{"compound": "Ca3VN3", "space_group": "Cmcm, no. 63", "system": "temperature: 300, mass of: V, mass: 181.0", "method": "Boltzmann equation in the hybrid HSE06, with V's mass set to 181", "HSE06 Boltzmann-transport mean phonon thermal conductivity at 300 K with mass substitution on one element [W/mK]": 6.45, "lattice thermal conductivity along the most conductive direction at 300 K from the Boltzmann transport equation (HSE06, atomic mass of one element changed) [W/mK]": 7.45, "smallest principal value of the HSE06 BTE lattice thermal conductivity tensor at 300 K with the mass of one element artificially altered [W/mK]": 5.71, "κ_ph along the most conductive direction divided by κ_ph along the least conductive at 300 K (Peierls–Boltzmann equation, HSE06, one element's mass artificially changed)": 1.31, "directionally averaged lattice thermal conductivity of the isotopically pure crystal at 300 K from the Boltzmann transport equation using HSE06, with an altered atomic mass for one element [W/mK]": 6.49, "mean relative phonon linewidth at 300 K (BTE, HSE06, one element's mass changed) [%]": 1.78}
{"compound": "Sc2GaP", "space_group": "Cmcm, no. 63", "system": "temperature: 300, mass of: P, mass: 57.0", "method": "Boltzmann equation in the hybrid HSE06, with P's mass set to 57", "remark": "without scattering by electrons; metallic, and in good metals electrons carry most of the heat; the lattice part leaves out scattering by electrons, so may be too high", "HSE06 Boltzmann-transport mean phonon thermal conductivity at 300 K with mass substitution on one element [W/mK]": 12.91, "lattice thermal conductivity along the most conductive direction at 300 K from the Boltzmann transport equation (HSE06, atomic mass of one element changed) [W/mK]": 17.99, "smallest principal value of the HSE06 BTE lattice thermal conductivity tensor at 300 K with the mass of one element artificially altered [W/mK]": 5.30, "κ_ph along the most conductive direction divided by κ_ph along the least conductive at 300 K (Peierls–Boltzmann equation, HSE06, one element's mass artificially changed)": 3.39, "directionally averaged lattice thermal conductivity of the isotopically pure crystal at 300 K from the Boltzmann transport equation using HSE06, with an altered atomic mass for one element [W/mK]": 13.01, "a-axis lattice thermal conductivity at 300 K (BTE, HSE06, atomic mass of one element modified) [W/mK]": 15.44}
{"compound": "cubic pyrochlore Y2Ge2O7", "system": "temperature: 300, mass of: Y, mass: 169.0", "method": "Boltzmann equation in the hybrid HSE06, with Y's mass set to 169", "HSE06 Boltzmann-transport mean phonon thermal conductivity at 300 K with mass substitution on one element [W/mK]": 5.91, "lattice thermal conductivity along the most conductive direction at 300 K from the Boltzmann transport equation (HSE06, atomic mass of one element changed) [W/mK]": 5.91, "smallest principal value of the HSE06 BTE lattice thermal conductivity tensor at 300 K with the mass of one element artificially altered [W/mK]": 5.91, "κ_ph along the most conductive direction divided by κ_ph along the least conductive at 300 K (Peierls–Boltzmann equation, HSE06, one element's mass artificially changed)": 1.00, "directionally averaged lattice thermal conductivity of the isotopically pure crystal at 300 K from the Boltzmann transport equation using HSE06, with an altered atomic mass for one element [W/mK]": 5.93, "mean relative phonon linewidth at 300 K (BTE, HSE06, one element's mass changed) [%]": 2.25}
{"compound": "MgB4", "space_group": "Pnma, no. 62", "system": "temperature: 300, mass of: Mg, mass: 4.0", "method": "Boltzmann equation in the hybrid HSE06, with Mg's mass set to 4", "HSE06 Boltzmann-transport mean phonon thermal conductivity at 300 K with mass substitution on one element [W/mK]": 41.22, "lattice thermal conductivity along the most conductive direction at 300 K from the Boltzmann transport equation (HSE06, atomic mass of one element changed) [W/mK]": 50.99, "smallest principal value of the HSE06 BTE lattice thermal conductivity tensor at 300 K with the mass of one element artificially altered [W/mK]": 36.12, "κ_ph along the most conductive direction divided by κ_ph along the least conductive at 300 K (Peierls–Boltzmann equation, HSE06, one element's mass artificially changed)": 1.41, "directionally averaged lattice thermal conductivity of the isotopically pure crystal at 300 K from the Boltzmann transport equation using HSE06, with an altered atomic mass for one element [W/mK]": 43.46, "mean relative phonon linewidth at 300 K (BTE, HSE06, one element's mass changed) [%]": 0.89}